Simulation summary

Q: What does DFT-PBEsol give for cubic SrSnO3 (space group Pm-3m) (on the lattice of BaSnO3) (remark: doubtful)?
A: The direction-averaged hole mass m_h (harmonic mean) is 1.004 mₑ.

Q: What does DFT-PBE give for ordered Zn0.8Hg0.2S (space group I-4m2)?
A: The direction-averaged hole mass m_h (harmonic mean) is 0.336 mₑ.